Crystal & Space group & Case & Method & Calculated band gap [eV] & experiment \\
\hline
Ga4Al2P5Sb & Pm & - & HSE06 & 1.4 & - \\
orthorhombic Zr$_2$V$_3$W$_4$Mo & Cmm2 & ε = +3% along [010], all other strain components zero & r2SCAN & 0.0 & - \\
YScAlN3 & P3m1 & - & PBEsol & 0.2 & - \\
2H-tungsten diselenide & - & uniaxial strain ε = -3% along [0001] & MS2 & 0.8 & unstrained WSe2 (layer-type, P63/mmc): band gap 1.2 eV \\